When a Ru atom (in a molecule with no bond to the surface; bonded to 10 C) of intact adsorbed Ru(EtCp)2 on a-InGaZnO₄ (6.9 OH/nm²) (adsorbate coverage of 0.86 per nm²) is calculated with r2SCAN ΔSCF on r2SCAN+rVV10 geometries (remark: its lab check passed, but had no case like this; one small patch, and a learned potential made the glass; the surface is metastable, as it has a lower form; its calibration, in a metal, may not carry over; less sure for a transition metal in a compound), the Ru 3d5/2 core-electron binding energy (CEBE) from the adsorbate-free substrate's vacuum level on a scale anchored to one measured line is 285.18 eV.